Calculated properties

## Sr₂Sb₂O₇ (Imma), (103) surface plane
r2SCAN+rVV10 results
remark: may be polar
E_surf: 1.67 J/m²

## Tl₃NbO₄ (P6₃)
r2SCAN results
mass per unit volume: 6.53 g cm⁻³
ΔE vs. competing phases: 23 meV/atom
cohesion energy: 4.71 eV/atom

## ReC₄O₄Cl (P2₁/c)
r2SCAN+rVV10 results
formation energy per atom: -0.85 eV/atom

## MgV₄O₁₀ (P1̄)
r2SCAN+U results
formation energy per atom: -2.50 eV/atom

## Mg₈Cd₁₆Zn₇MnSe₃₂ (I4̄)
r2SCAN+rVV10 results
shear modulus: 18 GPa
elastic modulus: 48 GPa

## Cu₃CdNi₄V₁₆O₄₈ (C2)
HSE06 results
calculated E_g: 3.44 eV

## LaPdCuSi₂ (I4̄m2)
r2SCAN results
shear modulus: 65 GPa
elastic modulus: 166 GPa

## BaZnVF₇ (P2₁/c), (101̄) surface plane
r2SCAN+rVV10 results
E_surf: 0.66 J/m²

## Li₂CdGeSe₄ (Pmn2₁)
r2SCAN+rVV10 results
average volume per atom: 24.3 Å^3/atom

## Fe₅Al₄ (I4/mmm), (301) surface plane
r2SCAN results
E_surf: 1.70 J/m²

## Hf₂Sb₃Te (Cm)
r2SCAN+rVV10 results
E_surf for the lowest-energy termination of the most easily formed face: 0.92 J/m²

## Ag₃InI₆ (C2)
HSE06 results
calculated minimum vertical gap between the valence and conduction bands: 2.24 eV
calculated band-gap energy (incl. SOC): 2.00 eV